Ag3Al (#221), spin polarization neglected by r2SCAN → density 8.74 g/cm³, cohesive energy 3.07 eV/atom, states at Fermi level 0.279 per eV per atom [lab value: Ag3Al (Mn type (cP20), P4332): density 8.7 g/cm³]
N5TaY2Zn2 (#8) by r2SCAN → density 7.09 g/cm³, energy above competing phases 62 meV/atom, cohesive energy 5.44 eV/atom